Computed values

When Au substituting for Bi in Bi4Si3O12 [I-43d] (1 in 8) is calculated with r²SCAN, the substitution energy is 5.26 eV.
We ran r²SCAN+rVV10+SOC on Zn2TeSe [P4mm] and found that its energy of mixing ΔE_mix (reference states: ZnTe and ZnSe, both in space group P4/nmm) is 12.70 meV atom⁻¹.
We ran r²SCAN+SOC on Hf2Rh [Fd-3m] and found that its density of states within about 0.4 eV of the Fermi energy is 0.810 states/eV per atom.
When CoTaHf3Zr [Imm2] is calculated with GGA-PBEsol, the atomic volume is 18.8 Å³ per atom.
We ran vdW-DF2 on Sb incorporated on the Si sublattice (SbSi) in calcium strontium orthosilicate [P21/m] (1 out of 4) and found that its cell spin magnetic moment is 1 μB and its maximum local spin moment is 0.284 μB.
When Si incorporated on the Ga sublattice (SiGa) (site 1 of 2) in ordered Ga0.75Al0.25P [C2221] (1 out of 12) is calculated with LDA, the calculated maximum bandgap in the neighbourhood of the Fermi energy is 1.378 eV and the calculated HOMO-LUMO gap is 0.000 eV.
We ran r²SCAN on Sn substituting for Al (next to 12 Al) in NiAl7 [Fm-3m] (1 in 28) and found that its substitution energy is 1.46 eV.
When the (11-20) facet of CuRhIrBa [R3m] (6.5-Å-thick slab) is calculated with GGA-PBEsol, the E_vac − EF is 3.58 eV.